First-principles data

Formula & Space group & Case & expt. & Method & Remark & Result \\
\hline
cubic AsTe & Fm-3m, no. 225 & +0.5% isotropic strain within the (001) plane & - & GGA-PBEsol & - & density of states within about 0.2 eV of the Fermi energy 0.527 states/eV per atom; average electron speed at the Fermi level 15.03 10⁵ m/s; energy relative to the unstrained structure 0.589 meV/atom; average in-plane normal stress (+ tensile, − compressive) 0.827 GPa \\
In4PAs2Sb & Pm & +0.75% biaxial strain in the (001) plane & - & GGA-PBEsol & - & volume per atom 29.3 Å3/atom \\
cubic SnAg3 & Pm-3m, no. 221 & - & - & GGA-PBE & - & B_0 79 GPa \\
CdZnW2O8 & P2 & - & - & GGA-PBE & doubtful & hole effective mass (harmonic mean over directions) 1.111 m_e \\
hexagonal ReSTe & P-6m2, no. 187 & P = 6 GPa & - & r2SCAN+rVV10 & - & computed electronic band gap 0.00 eV \\
Li6SiMoO8 & Pm & +1.5% biaxial strain in the (001) plane & - & GGA-PBE & doubtful & conduction-band effective mass 6.44 m_e \\
orthorhombic Sn8NiSb & C222, no. 21 & - & - & GGA-PBE & - & volume per atom 27.4 Å3/atom \\
monoclinic Nb2ScYO8 & P2, no. 3 & +0.75% isotropic strain within the (001) plane & - & GGA-PBEsol & - & computed electronic band gap 3.42 eV \\
trigonal HgSiBi2 & P3m1, no. 156 & P = 3 GPa & - & GGA-PBE & doubtful & average electron speed at the Fermi level 4.892 10⁵ m/s \\
rhombohedral Pb2CGe & R3m, no. 160 & - & - & r²SCAN & - & electronic density of states at the Fermi level N(E_F) 0.207 states/eV per atom; average electron speed at the Fermi level 8.368 10⁵ m/s \\
orthorhombic Ti3SrBa2O9 & Cmmm, no. 65 & uniaxial strain ε = -1.6% along [100] & - & rigid-ion Morse (force field) & - & volume per atom 12.5 Å3/atom \\
orthorhombic Hf2GeSiO8 & Cmm2, no. 35 & - & - & r²SCAN & - & hole effective mass (harmonic mean over directions) 2.025 m_e \\
monoclinic TaSi4C5 & Cm, no. 8 & - & - & GFN1-xTB (tight binding) & - & Debye temperature from elastic wave velocities 605.4 K \\
trigonal AlInCu2O4 & P-3m1, no. 164 & - & - & GGA-PBE & - & elastic constant C44 26.23 GPa; isotropic Poisson ratio (VRH) 0.351; polycrystalline P-wave velocity 6.044 km s⁻¹; aggregate shear-wave velocity V_S 2.893 km s⁻¹; Debye temperature from elastic wave velocities 421.3 K \\
hexagonal NbTi9 & P-6m2, no. 187 & P = 10 GPa & - & GGA-PBEsol & - & volume per atom 15.7 Å3/atom \\
trigonal Sn3S2Se & P-3m1, no. 164 & - & - & PET-OMAD-S (machine-learned potential) & - & heat of formation -0.45 eV per atom \\
AgMo6S8 Chevrel phase & - & uniaxial strain ε = +1.5% along [1-100] & - & GGA-PBE & - & volume per atom 18.6 Å3/atom \\
hexagonal Zn3FeV2 & P63/mmc, no. 194 & - & - & GGA-PBE & - & length of lattice vector a 4.825 Å; lattice parameter c 16.15 Å \\
hexagonal SnGe & P63mc, no. 186 & - & - & PBE+D3(BJ) & doubtful & density of states within about 0.2 eV of the Fermi energy 0.039 states/eV per atom \\
monoclinic MnCdSSe & Cm, no. 8 & strained +3.6% in shear between [010] and [001] & - & r²SCAN & - & net magnetization 0.00 Bohr magnetons per atom \\
ZnCl2 & I-42d & - & - & GGA-PBE & doubtful & isotropic Poisson ratio (VRH) 0.219 \\
orthorhombic NbTaP2 & Pmm2, no. 25 & uniaxial strain ε = -2% along [010] & - & GGA-PBE & doubtful & density of states within about 0.2 eV of the Fermi energy 0.112 states/eV per atom \\
orthorhombic Nb2AsP & Imm2, no. 44 & uniaxial strain ε = +0.5% along [100] & - & TPSS & doubtful & density of states within about 0.2 eV of the Fermi energy 0.174 states/eV per atom \\
antiperovskite ZnCo3N & - & FM ordering & - & GGA-PBE & - & density of states within about 0.4 eV of the Fermi energy 0.926 states/eV per atom; spin polarization near E_F -39.05 %; maximum local spin moment 0.946 μB \\
hcp copper & - & +1.6% isotropic strain within the (0001) plane & - & GGA-PBEsol & - & out-of-plane strain normal to (0001) -1.056 % \\
ferroelectric orthorhombic hafnium oxide & - & uniaxial strain ε = +3% along [100] & unstrained HfO2 (phase not stated): band gap = 5.8 eV (approximate value) & GGA-PBE & - & computed electronic band gap 4.47 eV \\
orthorhombic WNi & Pmm2, no. 25 & -0.5% isotropic strain within the (001) plane & - & PET-OMat-S (machine-learned potential) & - & energy relative to the unstrained structure 0.716 meV/atom; average in-plane normal stress (+ tensile, − compressive) -1.704 GPa \\
Cs2KInI6 & Fm-3m & - & - & optB86b-vdW & - & computed electronic band gap 1.26 eV \\
monoclinic Ti2NbTa3C6 & Pm, no. 6 & - & - & GGA-PBE & - & density of states within about 0.4 eV of the Fermi energy 0.321 states/eV per atom \\
CrAu4 & I4/m & +1% uniaxial strain along [100] & - & GGA-PBE & - & volume per atom 17.4 Å3/atom \\
cubic Si3As4 & P-43m, no. 215 & - & - & HSE & - & computed electronic band gap 0.80 eV \\
tetragonal CaBaF2Cl2 & P4mm, no. 99 & ε = +1.6% along [001], all other strain components zero & - & LDA & - & mean distance to the closest neighbouring atom 2.613 Å; shortest center-to-vertex distance in the F coordination polyhedron 2.356 Å; longest F–neighbour distance in the first coordination sphere 3.035 Å \\